DFT results

| Formula | Space group | Case | Theory | Remark | Enthalpy of formation [eV atom⁻¹] |
|---|---|---|---|---|---|
| Hg$_2$MgSTe$_2$ | Imm2, No. 44 | - | RPBE+D3 | doubtful: it includes the strain energy of another functional's geometry | -0.37 |
| HfCu | Pm$\bar{3}$m, No. 221 | - | GGA-PBE | - | -0.09 |
| TaCo$_2$ | Fd$\bar{3}$m, No. 227 | - | GGA-PBEsol | - | -0.26 |
| ScCl$_3$ | - | 2D form | WC | doubtful: it includes the strain energy of another functional's geometry | -2.21 |
| BiSbSe$_3$ | Immm, No. 71 | - | LDA | doubtful: it includes the strain energy of another functional's geometry | -0.07 |
| ZnSnN$_2$ | R3m, No. 160 | - | PBE+D3 | - | 0.08 |
| ordered W$_{0.75}$Mo$_{0.25}$S$_{0.5}$Se$_{1.5}$ | P3m1, No. 156 | - | rev-vdW-DF2 | - | -0.69 |
| ordered Cd$_{0.8}$Hg$_{0.2}$S | P3m1, No. 156 | - | GGA-PBE | doubtful: it includes the strain energy of another functional's geometry | -0.60 |
| ordered Mn$_3$Sn$_{0.5}$Ge$_{0.5}$C | P4/mmm, No. 123 | - | SCAN | doubtful: it includes the strain energy of another functional's geometry | 0.07 |
| Na$_3$SI | Pm$\bar{3}$m, No. 221 | starting from the Pm-3m structure | r2SCAN+D3(BJ) | - | -1.41 |
| ordered PtGe$_{0.125}$Si$_{0.875}$ | Pm, No. 6 | - | GGA-PBE | - | -0.64 |
| ordered Ga$_{0.5}$Al$_{0.5}$As$_{0.5}$Sb$_{0.5}$ | R3m, No. 160 | - | PW91 | - | -0.30 |
| full-Heusler Li2NaSb | Fm-3m | - | SCAN | - | -0.65 |
| LiPbAs | P42/mmc | - | GGA-PBE | doubtful: it includes the strain energy of another functional's geometry | -0.21 |
| HfSnGe$_2$O$_8$ | I$\bar{4}$m2, No. 119 | - | LDA | - | -2.44 |
| Sn$_2$BiNbO$_6$ | P4/mmm, No. 123 | - | optB86b-vdW | doubtful: it includes the strain energy of another functional's geometry | -1.49 |